According to PBEsol, CaAg2GeO4 in #121 (under uniaxial strain of +2.4% in the [100] direction, other dimensions fixed) has a calculated minimum direct band gap of 0.324 eV.